Calculated properties

DFT (r2SCAN) run on Au₆Ag₅Sn, slab cut parallel to the (010) plane, ~9 Å slab cut parallel to {11-20} of the hexagonal parent structure, with Li occupying the outermost Ag sites finished: density of states within about 0.2 eV of the Fermi energy = 0.333 states/eV per atom
MACE-MPA-0+D3(BJ) (machine-learned potential) run on rhombohedral Cd₃Zn₄Se₇ (R3, #146), neutral Se vacancy (V_Se) (next to 1 Cd and 3 Zn), relative to the pure elements, supercell of 28 atoms finished: E_f = 3.31 eV
DFT (PBEsol) run on monoclinic Sr₂IrGa₂(010) surface (C2/m, #12), 8.7 Å slab finished: surface energy per unit area = 0.88 J m-2
DFT (LDA) run on triclinic InGa₂As₃ (P1, #1), neutral native Ga interstitial (Gaᵢ), relative to the pure elements, supercell of 36 atoms (remark: doubtful: it includes the strain energy of another functional's geometry) finished: E_f = 1.84 eV